DFT results

* β-Si3N4 (P6_3/m, hexagonal), iron at an interstitial site, charge 0, spin 1, about S6 symmetry, nucleus: Si with 4 N at 1.73 to 1.74 Å, 5.76 Å from the atom with the most spin, mean of 6 alike: PBEsol on HSE06 geometries (remark: the isotropic part lacks core polarization) isotropic HFCC of ²⁹Si 0.65 MHz, ²⁹Si dipolar hyperfine coupling T (A∥ = a_iso + 2T) -0.09 MHz